compound & case & method & remark & log10 of the relative uptake rate on Mo(110) versus Si3N4 at 150 °C & log10 of the relative uptake rate on Mo(110) versus Si3N4 at 250 °C & log10 of the relative uptake rate on Mo(110) versus Si3N4 at 350 °C \\
\hline
bare Mo(110) versus amorphous Si3N4 with 4.3 NH2 and 4.3 NH per nm² & initial uptake of dicarbonyl(methylcyclopentadienyl)(nitrosyl)molybdenum after the inhibitor acetylacetone (enol) (100 Pa; a full layer wherever it stays), precursor at 10 Pa & transition-state theory on r²SCAN+rVV10 (no better than guessing on published processes) & this method missed its lab check on sticking probabilities; first steps on ideal surfaces, not a film's selectivity; one patch of a glass that a learned potential made; the slab has a lower form; this approach missed its lab check on selectivity; uptake on Mo(110) is rough & -13.9 & -11.8 & -10.3 \\